First-principles data

Q: What does r2SCAN+rVV10 give for the reaction P-O + H2 → P-H + H-O of one molecule with one P-O bond in BPSG with an atomic ratio B:P:Si = 3:2:14 (modeled as Si<sub>28</sub>B<sub>6</sub>P<sub>4</sub>O<sub>75</sub>) (at the top of the reaction barrier for one typical bond of 1.56 Å, first shell of 4 O around the attacked P and 1 P + 1 Si around the departing O, whose bond angle is 143°) (remark: the glass is a bond-switching model; other bonds change too; the highest of 2 saddles; the H passes by way of another atom; a higher saddle may lie on the way)?
A: The attacked-P Bader charge is 3.73 e, the AIM charge on the departing oxygen atom is -1.61 e, the net Bader charge on the reacting molecule's attacking H is -0.54 e and the Bader effective charge of the H atom that undergoes transfer is 0.56 e.

Task: estimate the r2SCAN+rVV10 result for the reaction P-O + HF → P-F + H-O of one molecule with one P-O bond in amorphous phosphosilicate with a 1:8 phosphorus-to-silicon atom ratio (represented by Si<sub>32</sub>P<sub>4</sub>O<sub>74</sub>) (at the top of the reaction barrier for one typical bond of 1.56 Å, first shell of 4 O around the attacked P and 1 P + 1 Si around the departing O, whose bond angle is 143°) (remark: the glass is a bond-switching model; other bonds change too; the highest of 3 saddles; the H passes by way of another atom; a higher saddle may lie on the way).
Answer: attacked-P Bader charge 3.78 e, AIM charge on the departing oxygen atom -1.52 e, atoms-in-molecules (AIM) net charge of the molecule's fluorine -0.81 e and Bader effective charge of the H atom that undergoes transfer 0.68 e